Compound & Space group & Theory & Mean atomic volume [Å^3/atom] \\
\hline
Ga4SbAs3 & I-42m & r²SCAN+rVV10 & 23.9 \\
NaBiTeS & F-43m & r²SCAN+rVV10 & 27.4 \\
BaC2 & R-3m & HSE06+D3 & 18.4 \\
AcTaO4 & Cmc2_1 & r2SCAN & 14.2 \\